First-principles data

Formula & Symmetry & System & Method & Result \\
\hline
BCo & - & film with its surfaces parallel to the (100) planes, about 8 Å thick, with Ni for the outermost Co & GGA-PBE & mean distance to the nearest neighbour 1.927 Å; height between the outermost atoms 6.778 Å; distance from a replaced site to the nearest atom of the rest of the film 2.006 Å \\
NaCl-type CdSe (001) surface & - & 17.0 Å film & GGA-PBEsol & mean distance to the nearest neighbour 2.763 Å; distance between the film's outermost nuclei 14.25 Å; shortest distance between two atoms 2.715 Å \\
orthorhombic MoNTi (110) surface & Imma & 4.5 Å film & GGA-PBEsol & mean distance to the nearest neighbour 1.952 Å; distance between the film's outermost nuclei 2.989 Å; shortest distance between two atoms 1.880 Å \\
Ag3Sn & - & film with its surfaces parallel to the (100) planes, about 7 Å thick, with Cu for the outermost Ag & GGA-PBEsol & mean distance to the nearest neighbour 2.690 Å; height between the outermost atoms 4.866 Å; distance from a replaced site to the nearest atom of the rest of the film 2.656 Å \\
orthorhombic GeHg2O4 & Fddd & two-dimensional (2D) nanosheet, 2 layers & PBE+D3(BJ) & mean distance to the nearest neighbour 1.858 Å; height between the outermost atoms 5.135 Å; mean spacing of the layers 3.172 Å \\
monoclinic HfSe4Sn & C2/m & two-dimensional (2D) nanosheet, 1 layer & PBE+D3(BJ) & mean distance to the nearest neighbour 2.691 Å; height between the outermost atoms 3.209 Å; lattice constant a 3.713 Å; lattice constant b 6.692 Å \\
CuPt-ordered InGaP2 & R3m & (11-20) surface, 8.0 Å film & GGA-PBEsol & mean distance to the nearest neighbour 2.383 Å; distance between the film's outermost nuclei 6.769 Å; shortest distance between two atoms 2.323 Å \\
orthorhombic Mo5Ta (010) surface & Cmmm & 13.5 Å film & GGA-PBE & mean distance to the nearest neighbour 2.707 Å; distance between the film's outermost nuclei 11.23 Å; shortest distance between two atoms 2.652 Å \\
InGa2P2As & Imm2 & (100) surface, 4.0 Å film & GGA-PBE & mean distance to the nearest neighbour 2.378 Å; distance between the film's outermost nuclei 2.683 Å; shortest distance between two atoms 2.312 Å \\
InGaPSb & P3m1 & (11-20) surface, 4.2 Å film & GGA-PBEsol & mean distance to the nearest neighbour 2.421 Å; distance between the film's outermost nuclei 2.853 Å; shortest distance between two atoms 2.301 Å \\
trigonal As2MoNb (10-10) surface & P-3m1 & 8.6 Å film & GGA-PBEsol & mean distance to the nearest neighbour 2.489 Å; distance between the film's outermost nuclei 7.790 Å; shortest distance between two atoms 2.405 Å \\
HfPtS2Se2 & Pm & sheet, 2 layers & rev-vdW-DF2 & mean distance to the nearest neighbour 2.483 Å; height between the outermost atoms 9.245 Å; mean spacing of the layers 5.955 Å \\
tetragonal AuNiSn (001) surface & I4/mmm & 6.3 Å film & r²SCAN & mean distance to the nearest neighbour 2.653 Å; distance between the film's outermost nuclei 3.630 Å; shortest distance between two atoms 2.617 Å \\
orthorhombic Cs2CuNbSe4 (100) surface & Fddd & 4.3 Å film & GGA-PBEsol & mean distance to the nearest neighbour 2.651 Å; distance between the film's outermost nuclei 3.949 Å; shortest distance between two atoms 2.285 Å \\
LaCuSb2 & P4/nmm & (100) surface, 8.7 Å film & GGA-PBEsol & mean distance to the nearest neighbour 2.764 Å; distance between the film's outermost nuclei 6.893 Å; shortest distance between two atoms 2.534 Å \\
trigonal N3Sc2Y (10-10) surface & P-3m1 & 5.6 Å film & GGA-PBEsol & mean distance to the nearest neighbour 2.018 Å; distance between the film's outermost nuclei 4.146 Å; shortest distance between two atoms 1.973 Å \\
Heusler FeCo2In & Fm-3m & (110) surface, 4.2 Å film & GGA-PBEsol & mean distance to the nearest neighbour 2.401 Å; distance between the film's outermost nuclei 2.972 Å; shortest distance between two atoms 2.313 Å \\
RuB2 & Pmmn & (100) surface, 8.6 Å film & r²SCAN & mean distance to the nearest neighbour 1.885 Å; distance between the film's outermost nuclei 7.000 Å; shortest distance between two atoms 1.708 Å \\
orthorhombic AuCuSn2 (010) surface & Pnnm & 14.4 Å film & DFT-LDA & mean distance to the nearest neighbour 2.630 Å; distance between the film's outermost nuclei 12.83 Å; shortest distance between two atoms 2.573 Å \\
wurtzite OZn (11-20) surface & P63mc & 9.9 Å film & GGA-PBE & mean distance to the nearest neighbour 1.947 Å; distance between the film's outermost nuclei 8.222 Å; shortest distance between two atoms 1.882 Å \\
CuAu-type BiNa (110) surface & - & 19.2 Å film & r²SCAN & mean distance to the nearest neighbour 3.284 Å; distance between the film's outermost nuclei 17.30 Å; shortest distance between two atoms 3.177 Å \\
WMoSi4 & - & (010) film, about 8 Å thick ({001} on the underlying tetragonal axes), with Al for the outermost Si & GGA-PBE & mean distance to the nearest neighbour 2.606 Å; height between the outermost atoms 6.637 Å; distance from a replaced site to the nearest atom of the rest of the film 2.641 Å \\
tetragonal NTaZr (100) surface & P4/nmm & 6.2 Å film & GGA-PBEsol & mean distance to the nearest neighbour 2.094 Å; distance between the film's outermost nuclei 4.462 Å; shortest distance between two atoms 1.990 Å \\
tetragonal FeNi (100) surface & P4/nmm & 3.7 Å film & GGA-PBE & mean distance to the nearest neighbour 2.360 Å; distance between the film's outermost nuclei 2.342 Å; shortest distance between two atoms 2.279 Å \\
trigonal CoNi2Si6 (10-10) surface & P-3m1 & 9.8 Å film & GGA-PBEsol & mean distance to the nearest neighbour 2.278 Å; distance between the film's outermost nuclei 8.681 Å; shortest distance between two atoms 2.222 Å \\
orthorhombic IrNbSi (001) surface & Pnma & 3.6 Å film & r²SCAN & mean distance to the nearest neighbour 2.430 Å; distance between the film's outermost nuclei 2.239 Å; shortest distance between two atoms 2.319 Å \\
orthorhombic Al2O3 (010) surface & Pbcn & 7.2 Å film & GGA-PBEsol & mean distance to the nearest neighbour 1.836 Å; distance between the film's outermost nuclei 6.728 Å; shortest distance between two atoms 1.743 Å \\
tetragonal GdNaO2 (001) surface & I41/amd & 10.6 Å film & GGA-PBE & mean distance to the nearest neighbour 2.303 Å; distance between the film's outermost nuclei 8.347 Å; shortest distance between two atoms 2.207 Å \\
NaTl-type LiZn (111) surface & Fd-3m & 14.2 Å film & GGA-PBE & mean distance to the nearest neighbour 2.629 Å; distance between the film's outermost nuclei 13.46 Å; shortest distance between two atoms 2.571 Å \\
rhombohedral GaP (11-20) surface & R-3m & 3.9 Å film & GGA-PBE & mean distance to the nearest neighbour 2.264 Å; distance between the film's outermost nuclei 2.564 Å; shortest distance between two atoms 2.212 Å \\
monoclinic ordered AlP0.5Sb0.5 (010) surface & Cm & 8.3 Å film & GGA-PBE & mean distance to the nearest neighbour 2.437 Å; distance between the film's outermost nuclei 7.073 Å; shortest distance between two atoms 2.334 Å \\
galena (PbS) & Fm-3m & (001) surface, 14.8 Å film & GGA-PBEsol & mean distance to the nearest neighbour 2.817 Å; distance between the film's outermost nuclei 11.59 Å; shortest distance between two atoms 2.778 Å \\